amorphous SiO2 with 4.1 OH per nm², HfCl4 adsorbed on a full inhibitor layer of (dimethylamino)trimethylsilane (bound by SiMe3(NMe2) + H* → SiC3H9* + C2H7N; 2.8 per nm²), less one molecule per cell,, 1.45 nm² cell, gas at 10 Pa by transition-state theory on r2SCAN+rVV10 (remark: not checked against measurements; one patch of a glass that a learned potential made; the slab has a lower form; with estimated vibrations) → lg θ_eq for molecular adsorption at 250 °C, with no reactions considered -4.4
NH2/NH-terminated amorphous Si3N4 (4.3 NH2/nm², 4.3 NH/nm²), RuO4 adsorbed on a full inhibitor layer of octylphosphonic acid (bound by OctPO3H2 + NH2* → PC8H18O3* + NH3; 4.3 per nm²), less one molecule per cell,, 1.16 nm² cell, gas at 10 Pa by transition-state theory on r2SCAN+rVV10 (remark: not checked against measurements; one patch of a glass that a learned potential made; the reference layer relaxed to a lower form; the slab has a lower form; with estimated vibrations) → lg θ_eq for molecular adsorption at 250 °C, with no reactions considered -8.3
clean (110) facet of W, MoCl5 adsorbed on a full inhibitor layer of 1,3-dimethylimidazol-2-ylidene (bound by IMe → C5H7N2* + ½ H2; 3.4 per nm²), less one molecule per cell,, 1.48 nm² cell, gas at 10 Pa by transition-state theory on rev-vdW-DF2//r2SCAN+rVV10 (remark: not checked against measurements; with estimated vibrations) → lg θ_eq for molecular adsorption at 400 °C, with no reactions considered 0.0
hydroxylated m-ZrO2(-111) with 4.5 bridging OH/nm², HfCl4 adsorbed on a full inhibitor layer of butanethiol (bound by BuSH + OH* → C4H9S* + H2O; 3.0 per nm²), 1.33 nm² cell, gas at 10 Pa by transition-state theory on HSE06-D3(BJ)//r2SCAN+rVV10 (remark: not checked against measurements; with estimated vibrations) → lg θ_eq for molecular adsorption at 250 °C, with no reactions considered 0.0
clean (0001) facet of Ru, (cyclopentadienyl)tris(dimethylamido)hafnium adsorbed on a full inhibitor layer of benzenethiol (bound by PhSH → C6H5* + S* + ½ H2; 1.9 per nm²), 1.57 nm² cell, gas at 10 Pa by transition-state theory on optB88-vdW//r2SCAN+rVV10 (remark: not checked against measurements; with estimated vibrations) → lg θ_eq for molecular adsorption at 250 °C, with no reactions considered -5.8
a-Al2O3 with a surface OH coverage of 7.2 per nm², acetylacetone (enol) adsorbed, 1.11 nm² cell, gas at 10 Pa by transition-state theory on r2SCAN+rVV10 (remark: not checked against measurements; one patch of a glass that a learned potential made; the slab has a lower form) → lg θ_eq for molecular adsorption at 250 °C, with no reactions considered -1.8
a-HfO2 with a surface OH coverage of 6.7 per nm², dimethylbis(methylcyclopentadienyl)hafnium adsorbed on a full inhibitor layer of bis(dimethylamino)dimethylsilane (bound by SiMe2(NMe2)2 + H* → SiC4H12N* + C2H7N; 1.7 per nm²), less one molecule per cell,, 1.19 nm² cell, gas at 10 Pa by transition-state theory on rev-vdW-DF2//r2SCAN+rVV10 (remark: not checked against measurements; one patch of a glass that a learned potential made; with estimated vibrations) → lg θ_eq for molecular adsorption at 250 °C, with no reactions considered -4.3
clean (111) facet of Pt, HfCl4 adsorbed on a full inhibitor layer of acetic acid (bound by AcOH → C2H3O2* + ½ H2; 7.2 per nm²), 1.67 nm² cell, gas at 10 Pa by transition-state theory on r2SCAN+rVV10 (remark: not checked against measurements; with estimated vibrations) → lg θ_eq for molecular adsorption at 250 °C, with no reactions considered -10.0
amorphous Si2N2O with 1.7 NH2, 3.4 OH and 3.4 NH per nm², tetrakis(dimethylamido)hafnium adsorbed, 1.18 nm² cell, gas at 10 Pa by transition-state theory on optB88-vdW//r2SCAN+rVV10 (remark: not checked against measurements; crowded by its periodic images; one patch of a glass that a learned potential made; the adsorbed molecule has a nearly broken bond; the slab has a lower form) → lg θ_eq for molecular adsorption at 250 °C, with no reactions considered -7.7
bare TiN(100), MoCl5 adsorbed on a full inhibitor layer of butylamine (bound by BuNH2 → C4H10N* + ½ H2; 5.6 per nm²), 1.78 nm² cell, gas at 10 Pa by transition-state theory on r2SCAN+rVV10 (remark: not checked against measurements; the adsorbed precursor is ionized, so this holds only at about one per cell; with estimated vibrations) → lg θ_eq for molecular adsorption at 400 °C, with no reactions considered -1.8
AlN(0001), with NH2 on three in four of the top Al atoms and NH3 on the rest, tetraisopropoxohafnium adsorbed, 1.00 nm² cell, gas at 10 Pa by transition-state theory on HSE06-D3(BJ)//r2SCAN+rVV10 (remark: not checked against measurements; crowded by its periodic images; the polar slab has an unscreened field) → lg θ_eq for molecular adsorption at 250 °C, with no reactions considered -3.9
bare Mo(110), MoO2Cl2 adsorbed on a full inhibitor layer of trichloro(propyl)silane (bound by Si(nPr)Cl3 → SiC3H7* + 3 Cl*; 2.0 per nm²), less one molecule per cell,, 1.54 nm² cell, gas at 10 Pa by transition-state theory on r2SCAN+rVV10 (remark: not checked against measurements; the inhibitors move aside, over an unknown barrier; the reference layer relaxed to a lower form; with estimated vibrations) → lg θ_eq for molecular adsorption at 400 °C, with no reactions considered 0.0
Si(100)-(2×1), with one H on each dimer atom, Mo(CO)6 adsorbed, 1.18 nm² cell, gas at 10 Pa by transition-state theory on ωB97M-V//r2SCAN+rVV10 (remark: not checked against measurements) → lg θ_eq for molecular adsorption at 250 °C, with no reactions considered -8.7
a-TiO2 with a surface OH coverage of 4.1 per nm², acetylacetone (enol) adsorbed, 1.46 nm² cell, gas at 10 Pa by transition-state theory on ωB97M-V//r2SCAN+rVV10 (remark: not checked against measurements; one patch of a glass that a learned potential made) → lg θ_eq for molecular adsorption at 250 °C, with no reactions considered -3.2